Simulation summary

Q: What does harmonic transition-state theory on optB88-vdW//rev-vdW-DF2 give for the reaction Ru(Me-amd)2(CO)2* + H* → Ru(Me-amd)(CO)2* + HMe-amd* on Ru(10-15) precovered with 11.8 H per nm² (1.69 nm² cell, HMe-amd: N,N'-dimethylacetamidine, Me-amd: N,N'-dimethylacetamidinate) (remark: the same calculation in rev-vdW-DF2 missed its lab check on clean surfaces' barriers; an adsorbed state may be short-lived; the barrier may be far too high, as the path may not begin at the reactant's lowest pose; the barrier may be too low, as DFT didn't follow the whole path; DFT didn't follow the whole path; may be too fast, as any rise to the separated fragments isn't counted)?
A: The log10(k$_{f}$/s⁻¹) at 200 °C, per site at unit coverages is -7.8, the log10(k$_{f}$/s⁻¹) at 300 °C, per site at unit coverages is -4.2 and the log10(k$_{f}$/s⁻¹) at 400 °C, per site at unit coverages is -1.6.

Q: What does r²SCAN give for cobalt aluminide [Pm$\bar{3}$m] (compressive loading in the [100] direction, uniaxial stress state)?
A: The small-strain Young's modulus is 281 GPa.

Q: What does HSE06-D3(BJ)//r2SCAN+rVV10 give for the reaction Zr* + 4 F* + 3 Hdmae(g) → ZrF(dmae)3(g) + 3 HF(g) (dmae = 2-dimethylaminoethoxide) at the added Zr atom (originally bonded to 6 F) on β-ZrF$_{4}$(100) decorated with a single ZrF$_{4}$ unit (1.54 nm^2 surface supercell) (remark: r2SCAN+rVV10 missed its lab check on which materials etch)?
A: The overall ΔE per removed atom is 1.81 eV.

Q: What does RPBE give for intergranular diffusion of Ag along the Σ5 (210)[001] symmetrical tilt boundary in fcc Rh (remark: the same calculation in r2SCAN missed its lab check)?
A: The Q along [001] (formation + migration) is 2.35 eV, the Q along [1$\bar{2}$0] (formation + migration) is 2.54 eV, the activation energy in the easiest direction minus the bulk value is -0.85 eV and the Q$_{gb}$ − Q$_{v}$ + E$_{seg}$ (minimum over directions, E$_{seg}$ < 0 for segregation) is -1.63 eV.

Q: What does ωB97M-V/SMD//B3LYP-D4 give for the aqueous cleavage of the Ge-Ge bond of GeH2(GeH3)-GeH3 (a cluster model of germanium) by water (6 further explicit waters, in pure water, direct path with no adduct) (remark: this method missed its lab check; in ωB97M-V/SMD it lies below a neighboring minimum, so is no barrier from that side)?
A: The Gibbs free energy of the second transition state (H transfer) relative to the separated reactants at 25 °C is 153.2 kJ/mol.

Q: What does RPBE + harmonic transition-state theory on rescaled r2SCAN geometries and vibrations give for an extra Ar atom in amorphous Ti37Al27C36 (mean over cells, no tunneling) (remark: not checked against measurements; a site's energy may be too low, if the glass itself settled; a saddle's energy may be too low, if the glass itself settled; a most stable site has a host atom moved to another place, and a lower one may have been missed; an unconverged hop may be higher; mostly host atoms move at a saddle, so the prefactor is poor; leaves out a cell with no converged saddle; for H in metallic glasses such barriers are mostly above the measured ones; a learned potential made the glass; may be off by several orders of magnitude)?
A: The log₁₀[D(25 °C)/(m²/s)] is -53.5, the log₁₀[D(100 °C)/(m²/s)] is -44.2 and the log₁₀[D(400 °C)/(m²/s)] is -27.7.

Task: estimate the r2SCAN+rVV10 result for the etch step (*N)2(*NH)SiH + HF(g) + NH3(g) → (*N)(*NH)SiHF + *NH + NH3(g) (HF breaking the Si-N back bond (to *N), with NH3 as the proton's relay) on β-Si3N4(0001) with 6.0 Si-H and 6.0 NH per nm² (1.50 nm² cell) (remark: not checked against measurements).
Answer: E$_{coads}$ (both molecules before reaction, negative when bound) -1.18 eV, reaction energy from separated reactants to separated products -0.09 eV, reaction energy from separated reactants to separated products at the most favorable site found -0.52 eV and reaction energy from separated reactants to adsorbed products -0.42 eV

Q: What does PBEsol (partly with r2SCAN force constants) + T-matrix and Boltzmann transport give for $\mathrm{B_{i}}$ in diamond cubic silicon [Fd$\bar{3}$m] (-1 charge state, 1 × 10²⁰ defects per cm³, excluding phonon scattering by free carriers) (remark: the same calculation in r2SCAN missed its lab check on dopants that give free carriers; rough, as its electronic state depends on the k-points; sensitive to a small gap between the defect's levels)?
A: The average defect scattering rate of 1 THz phonons from the force-constant difference alone is 0.63 ns⁻¹, the average defect scattering rate of 1.5 THz phonons from the force-constant difference alone is 4.6 ns⁻¹, the average defect scattering rate of 2 THz phonons from the force-constant difference alone is 31 ns⁻¹, the average defect scattering rate of 3 THz phonons from the force-constant difference alone is 110 ns⁻¹, the average defect scattering rate of 4 THz phonons from the force-constant difference alone is 120 ns⁻¹ and the average defect scattering rate of 6 THz phonons from the force-constant difference alone is 120 ns⁻¹.

Q: What does ωB97M-V/SMD//B3LYP-D4 give for the third transition state in the aqueous cleavage of the Si-Si bond of SiF3-SiF3 (a cluster model of silicon) by F⁻ (3 further explicit waters, etchant at 1 mol/L, associative path; at this point: Si-Si breaks)?
A: The Si–Si(leaving group) Wiberg bond index is 0.08, the IAO-derived charge of the silicon center is 2.04 e and the IAO charge q(Si) of the leaving atom is 0.99 e.

Task: estimate the HSE result for the $\mathrm{Y_{Zr}}$-$\mathrm{Y_{Hf}}$ complex in HZO [Pc] (polar orthorhombic phase, Hf and Zr in alternate (001) planes, charge -1, spin 1/2, about C1 symmetry, nucleus: Y with 8 O at 2.15 to 2.98 Å, part of the defect, 2.38 Å from the atom with the most spin) (remark: this charge is never the stable one; the isotropic part lacks core polarization).
Answer: isotropic hyperfine constant a of yttrium-89 1.07 MHz and anisotropic ⁸⁹Y hyperfine parameter b (A∥ = a + 2b) -0.59 MHz

Q: What does HISS give for a near-interface N–H complex (N on the Si site) in HfO$_{2}$/Si(001) (in the silicon layer, 8.2 Å away from interface 2 with HfO$_{2}$, bottom (001) face) (remark: one site in one model; one charge is only metastable; the passivant doesn't stay bonded at the defect; the same calculation in HSE06 missed its lab check)?
A: The Fermi energy relative to the Si VBM at which charge states +1 and 0 are equally stable is -0.10 eV.

Q: What does r2SCAN molecular dynamics give for one impact of a neutral 25 eV Ar atom on α-quartz SiO$_{2}$(0001) with 9.7 geminal silanols per nm² and an OH-for-F exchange density of 6.3 nm⁻² (normal incidence, impact parameter 0.42 Å to a topmost F and 1.70 Å to H at 0.1 Å below the top, T = 0 K, at maximum force on the projectile) (remark: the total energy wasn't well conserved; one trajectory, not a mean)?
A: The projectile kinetic energy is 11.17 eV.